{"compound": "ScTi4Se8", "space_group": "C2, #5", "method": "hybrid DFT (HSE06)", "computed direct gap Eg^dir [eV]": 0.76}
{"compound": "CsCuAuBr6", "space_group": "P1, #1", "method": "hybrid DFT (HSE06)", "computed direct gap Eg^dir [eV]": 2.00, "computed electronic band gap Eg with SOC included [eV]": 1.85}